At the r2SCAN level, substitutional Ru on Si sites at the (011) twin boundary of MnP-type NiSi (site of lowest segregation energy, one solute atom per 0.66 nm²) shows a shortest Ru-Ni distance from the solute of 2.44 Å, a shortest Ru-Si distance from the solute of 2.46 Å, a Bader charge of the Ru solute of -0.36 e and a Voronoi volume of the Ru solute of 13.2 Å³.